Computed values

Formula & Space group & System & Method & Remark & Result \\
\hline
δ-Pd2Al3 & P-3m1 & (10-10) surface, 14.6 Å film & v2-sregTM & - & D(E) averaged from about 0.2 eV below to about 0.2 eV above E$_{F}$ 0.311 states/eV per atom \\
AlInP$_{2}$ & No. 8 & germanium on the phosphorus site (Ge$_{\mathrm{P}}$) (site 1 of 6), on 1 of 18 sublattice sites & r²SCAN & doubtful & substitution energy E$_{sub}$ 1.90 eV \\